## KBiSSe [Cm]
PET-OMAD-S+D3(BJ) (machine-learned potential) results
isotropic aggregate V_S: 2.084 km s⁻¹
Debye temperature derived from elastic moduli: 230.3 K

## TeAsI [P21/m], ε_biax = -1.2% in the (100) plane
rev-vdW-DF2 results
V/N: 32.3 Å³ per atom

## PbHgSnS3 [P3m1]
DFT-PBEsol results
formation energy per atom: -0.35 eV per atom

## MoP2 (molybdenum diphosphide) [Cmc21]
SevenNet-l3i5 (machine-learned potential) results
formation energy per atom: -0.57 eV per atom

## Mn2Ru3Pt2Ni3 [P4/mmm]
PET-OMat-S (machine-learned potential) results
C44: 120.7 GPa
ν_VRH: 0.325
v_L (polycrystal): 5.177 km s⁻¹
isotropic aggregate V_S: 2.639 km s⁻¹
Debye temperature derived from elastic moduli: 371.7 K

## Ag3Cu3Sn2 [R3m]
DFT (LDA) results
remark: doubtful: it includes the strain energy of another functional's geometry
formation energy per atom: 0.10 eV per atom

## C20H12F2N4O4 [C2/c], ε_biax = +1% in the (100) plane
r2SCAN+D3(BJ) results
remark: doubtful
hole conductivity effective mass (directional harmonic mean): 9.211 m0

## Li5CuO2Te [P4/mmm]
DFT (r2SCAN) results
V/N: 14.5 Å³ per atom